We ran r2SCAN shifted to the HSE06 gap on Ag<sub>2</sub>AsOF<sub>5</sub> (Imm2) and found that its refractive index extrapolated to infinite wavelength is 1.54, its ε<sub>inf</sub> is 2.37, its refractive index at 589 nm is 1.56, its long-wavelength birefringence is 0.034, its birefringence at 589 nm is 0.039 and its Abbe number is 38.
We ran r2SCAN+rVV10 shifted to the HSE06 gap on CH4N2S (Pmc21) and found that its refractive index extrapolated to infinite wavelength is 1.80, its ε<sub>inf</sub> is 3.23, its refractive index at 589 nm is 1.84, its long-wavelength birefringence is 0.204, its birefringence at 589 nm is 0.227 and its Abbe number is 26.
We ran r2SCAN shifted to the HSE06 gap on NaPtUS<sub>3</sub> (Cmcm) and found that its refractive index extrapolated to infinite wavelength is 3.20, its ε<sub>inf</sub> is 10.2, its refractive index at 589 nm is 2.76, its long-wavelength birefringence is 0.903, its birefringence at 589 nm is 0.092 and its threshold energy for direct absorption of 1 per micrometer is 1.26 eV.
We ran r2SCAN+U shifted to the HSE06 gap on NiRhF4 (P-1) and found that its refractive index extrapolated to infinite wavelength is 1.88, its ε<sub>inf</sub> is 3.53, its refractive index at 589 nm is 1.94, its long-wavelength birefringence is 0.356, its birefringence at 589 nm is 0.445 and its Abbe number is 17.
When potassium tetracyanopalladate(II) (P2<sub>1</sub>/c) is calculated with r2SCAN shifted to the HSE06 gap, the refractive index extrapolated to infinite wavelength is 1.62, the ε<sub>inf</sub> is 2.62, the refractive index at 589 nm is 1.64, the long-wavelength birefringence is 0.245, the birefringence at 589 nm is 0.260 and the Abbe number is 37.
When CoTiF<sub>6</sub> (C2/m) is calculated with r2SCAN+U shifted to the HSE06 gap, the refractive index extrapolated to infinite wavelength is 1.59, the ε<sub>inf</sub> is 2.53, the refractive index at 589 nm is 1.62, the long-wavelength birefringence is 0.011, the birefringence at 589 nm is 0.014 and the Abbe number is 26.
When C<sub>6</sub>H<sub>16</sub>Cu<sub>2</sub>F<sub>4</sub>N<sub>2</sub>O<sub>6</sub>P<sub>2</sub> (P2<sub>1</sub>/c) is calculated with r2SCAN+rVV10 shifted to the HSE06 gap, the refractive index extrapolated to infinite wavelength is 1.53, the ε<sub>inf</sub> is 2.33, the refractive index at 589 nm is 1.54, the long-wavelength birefringence is 0.028, the birefringence at 589 nm is 0.032 and the Abbe number is 73.
We ran r2SCAN+U shifted to the HSE06 gap on V<sub>3</sub>BO<sub>6</sub> (Pnma) and found that its refractive index extrapolated to infinite wavelength is 2.19, its ε<sub>inf</sub> is 4.82, its refractive index at 589 nm is 2.41, its long-wavelength birefringence is 0.113, its birefringence at 589 nm is 0.315 and its threshold energy for direct absorption of 1 per micrometer is 2.28 eV.